Simulation summary

[HISS] 2H-AlN, Mg(Al)–H(i) complex, net spin 1 μB at charge -1 and 0 μB at charge -2 (remark: one charge is never the lowest (negative U); the pair isn't bound at some charges; such barriers missed their lab check, and real ones can be far lower): electron capture barrier E_b (classical, CCD, initial charge state q = -1) = 0.39 eV, Marcus barrier height for electron trapping at the defect with charge -1 = 0.51 eV, Marcus activation energy for hole capture by the defect in charge state -2 = 0.49 eV
[DD-r²SCAN] alpha-Al2O3 [R-3c], W on Al's site, net spin 0 μB at charge -3 and 1 μB at charge -4 (remark: one charge is never the lowest (negative U); a lower electronic state was found; an unsure charge correction; one vibration describes it poorly; a lower state was found; such barriers missed their lab check, and real ones can be far lower): electron capture barrier E_b (classical, CCD, initial charge state q = -3) = 0.58 eV
[r²SCAN] monoclinic HfO2 [P2_1/c], Ti(Hf)–Vac(O) complex, on the O site with 3 Hf neighbours at a mean 2.08 Å, net spin 0 μB at charge +2 and 1 μB at charge +1 (remark: the host also self-traps holes; such barriers missed their lab check, and real ones can be far lower): ΔE_b for hole capture, q = +1 (classical, from potential energy curves along the configuration coordinate) = 0.75 eV, Marcus activation energy for hole capture by the defect in charge state +1 = 0.72 eV
[r²SCAN] rutile TiO2 [P4_2/mnm], Ru(Ti), net spin 3 μB at charge +1 and 2 μB at charge 0, in a metastable form at charge +1 (remark: the carrier changes its orbital on the way; depends on the cell's size; the host also self-traps holes; such barriers missed their lab check, and real ones can be far lower): ΔE_b for hole capture, q = 0 (classical, from potential energy curves along the configuration coordinate) = 0.05 eV, Marcus activation energy for hole capture by the defect in charge state 0 = 0.06 eV
[HISS] cubic BAs [F-43m], Fe(B), net spin 5 μB at charge 0 and 4 μB at charge -1 (remark: the spin is unsure; such barriers missed their lab check, and real ones can be far lower): ΔE_b for hole capture, q = -1 (classical, from potential energy curves along the configuration coordinate) = 1.48 eV, Marcus activation energy for hole capture by the defect in charge state -1 = 1.64 eV
[DD-r²SCAN] antiferrodistortive SrTiO3, Hg(Ti), net spin 1 μB at charge -1 and 0 μB at charge -2 (remark: one charge is never the lowest (negative U); the carrier changes its orbital on the way; depends on the cell's size; may include a distortion of the host itself; from an extrapolated curve; such barriers missed their lab check, and real ones can be far lower): ΔE_b for hole capture, q = -2 (classical, from potential energy curves along the configuration coordinate) = 0.01 eV
[HSE06] zinc-blende AlAs, Vac(Al), net spin 1 μB at charge -2 and 0 μB at charge -3 (remark: from an extrapolated curve; such barriers missed their lab check, and real ones can be far lower): ΔE_b for hole capture, q = -3 (classical, from potential energy curves along the configuration coordinate) = 1.48 eV
[r²SCAN] beta-Ga2O3 [C2/m], vacancy of Ga next to interstitial H, on the Ga site with 4 O neighbours at a mean 1.84 Å, net spin 1 μB at charge -1 and 0 μB at charge -2, in a metastable form at charge -2 (remark: the host also self-traps holes; from an extrapolated curve; such barriers missed their lab check, and real ones can be far lower): ΔE_b for hole capture, q = -2 (classical, from potential energy curves along the configuration coordinate) = 0.10 eV
[HISS] bixbyite In2O3 [Ia-3], Au(In), on the In site with 6 O neighbours at a mean 2.18 Å, net spin 0 μB at charge +2 and 1 μB at charge +1 (remark: one charge is never the lowest (negative U); the carrier changes its orbital on the way; from an extrapolated curve; such barriers missed their lab check, and real ones can be far lower): electron capture barrier E_b (classical, CCD, initial charge state q = +2) = 0.02 eV
[HSE06] zinc-blende CdTe [F-43m], Mo on Cd's site, net spin 3 μB at charge +1 and 4 μB at charge 0 (remark: from an extrapolated curve; such barriers missed their lab check, and real ones can be far lower): electron capture barrier E_b (classical, CCD, initial charge state q = +1) = 0.10 eV, ΔE_b for hole capture, q = 0 (classical, from potential energy curves along the configuration coordinate) = 0.27 eV
[HSE06] wurtzite GaN [P63mc], P on N's site next to interstitial Ga, net spin 1 μB at charge +2 and 0 μB at charge +1 (remark: one charge is never the lowest (negative U); such barriers missed their lab check, and real ones can be far lower): electron capture barrier E_b (classical, CCD, initial charge state q = +2) = 0.12 eV, Marcus barrier height for electron trapping at the defect with charge +2 = 0.07 eV, ΔE_b for hole capture, q = +1 (classical, from potential energy curves along the configuration coordinate) = 0.37 eV, Marcus activation energy for hole capture by the defect in charge state +1 = 0.29 eV
[DD-r²SCAN] m-ZrO2, Ba(Zr), net spin 1 μB at charge +1 and 0 μB at charge 0 (remark: the same atoms are lower as another defect; the host also self-traps holes; from an extrapolated curve; such barriers missed their lab check, and real ones can be far lower): ΔE_b for hole capture, q = 0 (classical, from potential energy curves along the configuration coordinate) = 0.00 eV, Marcus activation energy for hole capture by the defect in charge state 0 = 0.01 eV
[DD-r²SCAN] rock-salt MgO, Ag(Mg), net spin 1 μB at charge 0 and 0 μB at charge -1 (remark: from an extrapolated curve; such barriers missed their lab check, and real ones can be far lower): ΔE_b for hole capture, q = -1 (classical, from potential energy curves along the configuration coordinate) = 1.21 eV
[HSE06] α-quartz SiO2 [P3_221], S(O)–Li(i) complex, net spin 0 μB at charge +1 and 1 μB at charge 0 (remark: a lower electronic state was found; one charge is never the lowest (negative U); the pair isn't bound at some charges; one vibration describes it poorly; such barriers missed their lab check, and real ones can be far lower): ΔE_b for hole capture, q = 0 (classical, from potential energy curves along the configuration coordinate) = 1.98 eV
[DD-r²SCAN] A-type La2O3, C(O), net spin 1 μB at charge +5 and 0 μB at charge +4, in a metastable form at charge +4 (remark: one charge is never the lowest (negative U); an unsure charge correction; the host also self-traps holes; from an extrapolated curve; such barriers missed their lab check, and real ones can be far lower): ΔE_b for hole capture, q = +4 (classical, from potential energy curves along the configuration coordinate) = 0.26 eV
[DD-r²SCAN] diamond cubic Si, Ga(Si)–Ni(i) complex, net spin 1 μB at charge 0 and 0 μB at charge -1 (remark: such barriers missed their lab check, and real ones can be far lower): electron capture barrier E_b (classical, CCD, initial charge state q = 0) = 1.06 eV, Marcus barrier height for electron trapping at the defect with charge 0 = 0.53 eV, Marcus activation energy for hole capture by the defect in charge state -1 = 0.60 eV